When C13H14O3S (P-1) is calculated with r2SCAN with spin–orbit coupling, the valence spin splitting is 0.00 meV, the valence spin splitting coefficient α is 0.00 eV Å, the conduction spin splitting is 0.00 meV and the conduction spin splitting coefficient α is 0.00 eV Å.
When RbK2NaI4 (P2/m, no. 10) is calculated with r2SCAN with spin–orbit coupling, the valence spin splitting is 0.00 meV, the valence spin splitting coefficient α is 0.00 eV Å, the conduction spin splitting is 0.00 meV and the conduction spin splitting coefficient α is 0.00 eV Å.
When Sc2ZrMoO8 (Cmmm) is calculated with r2SCAN with spin–orbit coupling, the valence spin splitting is 0.00 meV, the valence spin splitting coefficient α is 0.00 eV Å, the conduction spin splitting is 0.00 meV and the conduction spin splitting coefficient α is 0.00 eV Å.
When Ca2CeO4 (Pbam, no. 55) is calculated with r2SCAN with spin–orbit coupling, the valence spin splitting is 0.00 meV, the valence spin splitting coefficient α is 0.00 eV Å, the conduction spin splitting is 0.00 meV and the conduction spin splitting coefficient α is 0.00 eV Å.
We ran r2SCAN with spin–orbit coupling on C15H12Cl2N2 (P-1, no. 2) and found that its valence spin splitting is 0.00 meV, its valence spin splitting coefficient α is 0.00 eV Å, its conduction spin splitting is 0.00 meV and its conduction spin splitting coefficient α is 0.00 eV Å.
We ran r2SCAN with spin–orbit coupling on LiCdAsS4 (I-4, no. 82) and found that its valence spin splitting is 0.00 meV and its conduction spin splitting is 0.00 meV.
We ran r2SCAN with spin–orbit coupling on MgZrRhAl (F-43m, no. 216) and found that its valence spin splitting is 0.00 meV, its valence spin splitting coefficient α is 0.12 eV Å and its conduction spin splitting is 0.00 meV.
When AgNb3O8 (P21/c, no. 14) is calculated with r2SCAN with spin–orbit coupling, the valence spin splitting is 0.00 meV, the valence spin splitting coefficient α is 0.00 eV Å, the conduction spin splitting is 0.00 meV and the conduction spin splitting coefficient α is 0.00 eV Å.
We ran r2SCAN with spin–orbit coupling on K2SnSe3 (P-1, no. 2) and found that its valence spin splitting is 0.00 meV, its valence spin splitting coefficient α is 0.00 eV Å, its conduction spin splitting is 0.00 meV and its conduction spin splitting coefficient α is 0.00 eV Å.
When Tl2PbBr4 (Pbam, no. 55) is calculated with r2SCAN with spin–orbit coupling, the valence spin splitting is 0.00 meV, the valence spin splitting coefficient α is 0.00 eV Å, the conduction spin splitting is 0.00 meV and the conduction spin splitting coefficient α is 0.00 eV Å.
We ran r2SCAN with spin–orbit coupling on Cs2RbCdF5 (Immm, no. 71) and found that its valence spin splitting is 0.00 meV, its valence spin splitting coefficient α is 0.00 eV Å, its conduction spin splitting is 0.00 meV and its conduction spin splitting coefficient α is 0.00 eV Å.
We ran r2SCAN with spin–orbit coupling on KGaF4 (Pnma, no. 62) and found that its valence spin splitting is 0.00 meV, its valence spin splitting coefficient α is 0.00 eV Å, its conduction spin splitting is 0.00 meV and its conduction spin splitting coefficient α is 0.00 eV Å.